DFT results

DFT (r2SCAN) run on Ru (elemental ruthenium) [P63/mmc], tensile axis [0001], superimposed isotropic tension held at 2 GPa, remaining stresses relaxed, with the hydrostatically expanded crystal as the stress and strain reference (remark: past the first instability in r2SCAN) finished: distance between the Ru-Ru neighbours that the load stretches most (at 7.5% tensile strain) = 2.765 Å, distance between the Ru-Ru neighbours that the load stretches most (at 10% tensile strain) = 2.806 Å, distance between the Ru-Ru neighbours that the load stretches most (at 12.5% tensile strain) = 2.849 Å, distance between the Ru-Ru neighbours that the load stretches most (at 15% tensile strain) = 2.891 Å, distance between the Ru-Ru neighbours that the load stretches most (at 17.5% tensile strain) = 2.933 Å, distance between the Ru-Ru neighbours that the load stretches most (at 20% tensile strain) = 2.975 Å